Calculated properties

| compound | symmetry | system | theory | remark | result |
|---|---|---|---|---|---|
| Zn2Mo3O8 | P63mc | Si substituting for O (next to 2 Mo and 1 Zn), 1 in 16 | r²SCAN | - | a 5.808 Å; lattice parameter c 10.24 Å; mean distance between the dopant and its 3 nearest neighbours 1.653 Å |
| fcc Au | - | Rh substitutional, on 1 of 27 sublattice sites | r²SCAN | - | a 4.113 Å; mean distance between the dopant and its 12 nearest neighbours 2.881 Å; volumetric strain based on volume per atom -0.752 % |
| NaO2Cl | C2/c | Br-on-Cl substitution, on 1 of 6 sublattice sites | HSE06 | - | a 6.585 Å; lattice parameter b 6.597 Å; lattice parameter c 6.496 Å; mean distance between the dopant and its 2 nearest neighbours 1.714 Å; volumetric strain based on volume per atom 0.919 % |
| Ag4InSnSb2 | Pmm2 | - | PBEsol | - | a 4.154 Å; lattice parameter b 4.160 Å; lattice parameter c 10.08 Å; mass density 8.660 g/cc; mean nearest-neighbor separation 2.944 Å; average distance from In to its 12 nearest neighbors 3.391 Å |
| RhMg2Sr | R3m | - | r²SCAN | - | a 4.615 Å; lattice parameter c 16.89 Å |
| Ru2B3 | P6_3/mmc | Hf-on-Ru substitution, on 1 of 16 sublattice sites | r²SCAN | - | a 2.908 Å; lattice parameter c 12.98 Å; mean distance between the dopant and its 7 nearest neighbours 2.304 Å; volumetric strain based on volume per atom 1.604 % |
| InN | F-43m | Ni-on-In substitution, x_Ni = 12.5% | r²SCAN | - | a 4.934 Å; mean distance between the dopant and its 4 nearest neighbours 2.001 Å; volumetric strain based on volume per atom -3.882 % |
| TiHfN | C2/m | - | r²SCAN | - | a 11.09 Å; lattice parameter b 3.133 Å; lattice parameter c 5.334 Å |
| ZrO2 | P4_2/nmc | Pb-on-Zr substitution, on 1 of 8 sublattice sites | HSE06 | - | a 3.607 Å; lattice parameter c 5.249 Å; mean distance between the dopant and its 4 nearest neighbours 2.084 Å; volumetric strain based on volume per atom 1.894 % |
| In4ClI3 | Cmmm | Cd substituting for In (next to 1 Cl and 5 I), 1 in 16 | HSE06 | doubtful: the cells may differ in a second way, such as a distortion that only some of them made, so their differences needn't come from the stated change | a 9.650 Å; lattice parameter b 14.07 Å; lattice parameter c 4.861 Å; mean distance between the dopant and its 6 nearest neighbours 3.336 Å; volumetric strain based on volume per atom 0.398 % |
| β-MoSi2 | P6_222 | Ga-on-Mo substitution, on 1 of 9 sublattice sites | r²SCAN | - | a 4.616 Å; lattice parameter c 6.564 Å; mean distance between the dopant and its 10 nearest neighbours 2.657 Å; volumetric strain based on volume per atom 1.535 % |
| ordered Sn0.125Si0.875C | Pmm2 | Ge-on-Si substitution (site 5 of 5), x_Ge = 3.57% | HSE06 | - | a 3.136 Å; lattice parameter b 6.283 Å; lattice parameter c 8.891 Å; mean distance between the dopant and its 4 nearest neighbours 1.977 Å; volumetric strain based on volume per atom 0.429 % |
| Hf2CrSi2 | P4/mbm | - | PBEsol | - | a 6.416 Å; lattice parameter c 3.802 Å; mass density 9.869 g/cc; mean nearest-neighbor separation 2.497 Å; average distance from Hf to its 15 nearest neighbors 2.993 Å |
| Rh2O3(II)-type Fe2O3 | - | P-on-O substitution (site 1 of 2), on 1 of 24 sublattice sites | r²SCAN | doubtful: the run may have ended in a false, metastable or unconverged electronic or spin state | a 7.293 Å; lattice parameter b 5.096 Å; lattice parameter c 5.308 Å; mean distance between the dopant and its 4 nearest neighbours 2.109 Å; volumetric strain based on volume per atom -1.595 % |
| Ga3AlP4 | I212121 | Si substituting for P (next to 1 Al and 3 Ga), 1 in 16 | r²SCAN | - | a 5.447 Å; lattice parameter b 5.448 Å; lattice parameter c 22.06 Å; mean distance between the dopant and its 4 nearest neighbours 2.402 Å; volumetric strain based on volume per atom 0.613 % |
| BiSnTi4N2 | P-6m2 | Sb-on-Bi substitution, on 1 of 4 sublattice sites | r²SCAN | - | a 3.227 Å; lattice parameter c 13.19 Å; mean distance between the dopant and its 12 nearest neighbours 3.087 Å; volumetric strain based on volume per atom -0.823 % |